Computed values

Within DFT-LDA, the (111) L12 AuPd3 surface (9.1 Å thick film) is found to have a vacuum work function of 5.72 eV.
Within DFT (PBEsol), the (11-20) Bh PtCo surface (6.7 Å thick film) is found to have a vacuum work function of 5.01 eV.
the (110) PtZrSi surface (space group No. 216) (6.4 Å thick film) was studied in DFT (PBEsol), where its vacuum work function equals 3.97 eV.
Within DFT-LDA, the (001) AlAu surface (space group No. 62) (6.3 Å thick film) is found to have a vacuum work function of 4.39 eV.